Al2TeS2 (Cc, no. 9) by r2SCAN+D3(BJ) (remark: doubtful: it includes the strain energy of another functional's geometry) -> mixing enthalpy with respect to Cc Al2Te3 and Cc Al2S3 48.76 meV per atom